DFT results

* adsorbate-free Ir(111), intact adsorbed SiMe2Cl2, 0.98 nm⁻² coverage: r²SCAN on r²SCAN+rVV10 geometries (remark: at best metastable, as a reacted form is lower) work function with the adsorbate present 4.99 eV
* adsorbate-free Co(0001), adsorbed product of the step SiH3(NiPr2) → SiH3* + NiPr2*, 1.19 nm⁻² coverage: r²SCAN on r²SCAN+rVV10 geometries (remark: the product may have lower forms) work function with the adsorbate present 3.82 eV